Q: What does DFT (LDA) give for C10H6Se2 (P-1, No. 2)?
A: The theoretical Eg^dir is 2.394 eV.

Q: What does PET-OMAD-S (machine-learned potential) give for Mo3Pd2 (I4/mmm)?
A: The ΔEf is 0.05 eV per atom.

Task: estimate the rSCAN result for BaLi2O2 (I41/amd).
Answer: theoretical bandgap 3.28 eV

Q: What does DFT (LDA) give for Rb2MoOCl5 (I4mm, No. 107) (-1% biaxial strain in the (110) plane)?
A: The total magnetic moment per atom is 0.11 μB/atom.